BAs (F-43m), pure shear stress on the (111) plane in the [-1-12] direction by r2SCAN => strain energy (at 21% shear strain) 251.9 meV/atom, strain energy (at 24.5% shear strain) 338.5 meV/atom, strain energy (at 25.8% shear strain) 372.9 meV/atom, strain energy (at 28% shear strain) 428.2 meV/atom, strain energy (at 31.5% shear strain) 506.2 meV/atom
SiC (P6_3mc), 4H, equibiaxial tensile strain in the (10-10) plane, out-of-plane stress relaxed by r2SCAN => strain energy (at 0.8% biaxial strain) 2.3 meV/atom, strain energy (at 2% biaxial strain) 14.2 meV/atom, strain energy (at 4% biaxial strain) 54.9 meV/atom, strain energy (at 6% biaxial strain) 118.8 meV/atom, strain energy (at 8% biaxial strain) 202.3 meV/atom, strain energy (at 10% biaxial strain) 302.4 meV/atom
AlN (P6_3mc), periodically ordered alloy containing 1 As_N per 8 N lattice sites, B4 parent lattice, cell formula Al8N7As, cell symmetry P3m1, total charge 0, shear plane (10-10), shear direction [-12-10], all other stresses zero by r2SCAN => strain energy (at 17.5% shear strain) 100.6 meV/atom, strain energy (at 19.2% shear strain) 117.0 meV/atom, strain energy (at 21% shear strain) 133.3 meV/atom, strain energy (at 24.5% shear strain) 166.0 meV/atom, strain energy (at 28% shear strain) 199.0 meV/atom
Mo (Im-3m), uniaxial deformation normal to the (110) planes, Poisson effect suppressed by r2SCAN => strain energy (at 18% tensile strain) 464.1 meV/atom
GaAs (F-43m), periodically ordered alloy containing 1 P_As per 8 As lattice sites, neutral Ga8As7P supercell, space group F-43m, uniaxial tension along [111], all other stress components relaxed by r2SCAN => strain energy (at 1% tensile strain) 1.0 meV/atom, strain energy (at 2.5% tensile strain) 6.0 meV/atom, strain energy (at 5% tensile strain) 23.7 meV/atom, strain energy (at 7.5% tensile strain) 51.3 meV/atom, strain energy (at 10% tensile strain) 87.1 meV/atom, strain energy (at 12.5% tensile strain) 128.9 meV/atom
Ta (Im-3m), under [111] uniaxial compressive stress by r2SCAN (remark: past the first instability in r2SCAN) => strain energy (at 22% compressive strain) 1159.4 meV/atom, strain energy (at 24% compressive strain) 1577.2 meV/atom, strain energy (at 26% compressive strain) 2111.8 meV/atom, strain energy (at 28% compressive strain) 2796.2 meV/atom, strain energy (at 30% compressive strain) 3661.5 meV/atom
NiSi (Pnma), isostructural with MnP, axes chosen so that b < a < c, pulled parallel to [110], only the axial stress nonzero by r2SCAN => strain energy (at 1% tensile strain) 1.1 meV/atom, strain energy (at 2.5% tensile strain) 6.7 meV/atom, strain energy (at 5% tensile strain) 24.3 meV/atom, strain energy (at 7.5% tensile strain) 49.8 meV/atom, strain energy (at 10% tensile strain) 81.3 meV/atom, strain energy (at 12.5% tensile strain) 115.7 meV/atom
LiNbO3 (R3c), LiNbO3-type structure, in tension along [2-1-10], other stresses relaxed by r2SCAN => strain energy (at 8.7% tensile strain) 35.3 meV/atom, strain energy (at 10% tensile strain) 44.1 meV/atom, strain energy (at 12.5% tensile strain) 60.1 meV/atom